Simulation summary

With hybrid DFT (HSE06), we obtain for HfTi6Sn4 (R-3m) a calculated electronic band gap of 0.0 eV. Calculations on the (110) face of CaScHf2N4 (No. 74) (11.4 Å thick film) with HISS yield a calculated electronic band gap of 0.0 eV. Calculations on IrGe (Pnma) with HISS+SOC yield a near-Fermi-level density of states (DOS, window half-width ≈ 0.2 eV) of 0.413 states/eV per atom. Calculations on Pd3In2S2 (R-3m) with DFT (LDA) yield a near-Fermi-level density of states (DOS, window half-width ≈ 0.4 eV) of 0.446 states/eV per atom. Calculations on the (10-10) face of Cs2CaCdI6 (No. 164) (7.1 Å thick film) with r2SCAN+D4 yield an ionization potential of 5.7 eV. Calculations on the (010) face of Pb3SnSe2Te2 (No. 8) (11.0 Å thick film) with hybrid DFT (HSE06) yield an electron affinity (EA) of 3.8 eV. With HSEsol, we obtain for the (101) surface of YAuBi2 (P4/nmm) (8.3 Å film) a workfunction of 4.3 eV. Calculations on the point defect Co_Rh in Sr3RhN3 (No. 176) (1 of 4 replaced) with PBEsol+SOC yield a near-Fermi-level density of states (DOS, window half-width ≈ 0.4 eV) of 0.694 states/eV per atom, a net spin magnetization integrated over the cell of 0.053 μ_B and a max. atomic spin moment ms of 0.012 μ_B. With DFT-PBEsol, we obtain for Y2IrGa (No. 123) a unit cell dimension a of 3.467 Å and a unit cell dimension c of 6.916 Å. With DFT (r2SCAN), we obtain for a neutral Co-on-Br antisite in H4CoO2Br2 (C2/m) (27-atom cell) a net spin magnetization integrated over the cell of 11 μ_B and a max. atomic spin moment ms of 2.634 μ_B. With hybrid DFT (HSE06), we obtain for the point defect V_C⁰ (next to 4 Hf and 2 Ti) in HfTi2C2N (No. 107) (30-atom supercell, referenced to the pure elements) (remark: doubtful: it includes the strain energy of another functional's geometry) an E_form of 0.8 eV. Calculations on the (10-10) surface of GdCuIn (P-62m) (19.2 Å film) with DFT-PBEsol yield a magnetic moment of 2.4 μ_B/atom. Calculations on ZrFeNi2Pd2 (No. 44) with r2SCAN-L yield a magnetic moment of 0.6 μ_B/atom. With r2SCAN+D3(BJ)-ATM, we obtain for Al substituting for Si (site 4 of 7) in Si7C3 (Cm) (1 in 21) a near-Fermi-level density of states (DOS, window half-width ≈ 0.4 eV) of 0.061 states/eV per atom. With DFT (LDA), we obtain for the point defect I_Se (site 1 of 2) in Y8Ge3TeSe4 (No. 166) (1 of 8 replaced) (remark: doubtful: it includes the strain energy of another functional's geometry) a substitution energy of 2.2 eV. Calculations on Pt3SO3 (No. 167) with SevenNet-l3i5 (machine-learned potential) yield a V/N of 14 Å³/atom. With MACE-MPA-0 (machine-learned potential), we obtain for Hf2TiNbN4 (No. 119) an incompressibility of 278 GPa. With r2SCAN+SOC, we obtain for the point defect Pd_i⁰ in Pd12Sn3Bi (No. 123) (supercell of 32 atoms) a near-Fermi-level density of states (DOS, window half-width ≈ 0.4 eV) of 0.304 states/eV per atom. Calculations on ScO (R-3m) with sX-LDA yield a calculated electronic band gap of 0.0 eV. With HSE06+D3(BJ), we obtain for the point defect Ge_Sb in Sb2STe2 (No. 166) (1 of 14 replaced) a calculated maximum gap around the Fermi energy of 0.418 eV and a calculated E_LUMO − E_HOMO of 0.000 eV. With r2SCAN+SOC, we obtain for the (10-10) face of ScTiSnN (No. 186) (13.7 Å thick film) a workfunction of 3.5 eV. Calculations on ordered CaPbTe1.5S0.5 (No. 139) with MACE-MPA-0 (machine-learned potential) yield a ΘD (elastic) of 203.6 K. Calculations on Cr2Pd2Ag3Au (No. 69) with DFT (LDA) yield a near-Fermi-level density of states (DOS, window half-width ≈ 0.4 eV) of 0.649 states/eV per atom, a spin polarisation in the vicinity of the Fermi level of 74.52 % and a max. atomic spin moment ms of 3.629 μ_B. Calculations on the point defect Rh_P (site 1 of 5) in beryllium diphosphide (No. 15) (1 of 16 replaced) with hybrid DFT (HSE06) yield a unit cell dimension a of 10.03 Å, a cell length b of 10.00 Å, a unit cell dimension c of 7.900 Å, a mean dopant-site bond length (CN = 4) of 2.227 Å and a relative change in mean atomic volume of -0.030 %.